{"compound": "AlGa2Li3S6", "space_group": "C2", "system": "2D sheet, 3 layers", "method": "PBE+D3(BJ)", "calculated band gap [eV]": 2.11}
{"compound": "Ta3Nb3P2N4", "space_group": "P1", "method": "DFT-PBEsol", "formation energy [eV per atom]": -0.94}
{"compound": "AlRh3", "space_group": "P63/mmc", "method": "DFT-PBEsol", "density of states within about 0.4 eV of the Fermi level [states/eV per atom]": 0.988}
{"compound": "wurtzite GeC", "space_group": "P63mc", "method": "PET-MAD-S 1.6 (machine-learned potential)", "volume [Å³ per atom]": 11.9}